| Formula | System | Method | Remark | H binding energy, positive when bound, referenced to 2 separate H_i 4.3 Å into a-SiO$_2$, E$_F$ at the CBM of a-Al$_2$O$_3$ [eV] |
|---|---|---|---|---|
| O vacancy with 2 added H atoms near the amorphous Al$_2$O$_3$/amorphous SiO$_2$ interface | 0.5 Å into the amorphous SiO2 from interface 1 | DFT-HSE06 | one site in one model; not checked against measurements | 1.32 |